Crystal  Symmetry  Functional  Wire-grid extinction ratio (ER) at λ = 248 nm [dB]  Wire grid polarizer transmission (248 nm) [%]
trigonal AsSe₂  P3̄m1, No. 164  Meep, on r²SCAN+rVV10  30.3  59
normal spinel zinc ferrite  -  Meep, on r²SCAN+U with the gap of HSE06  18.7  55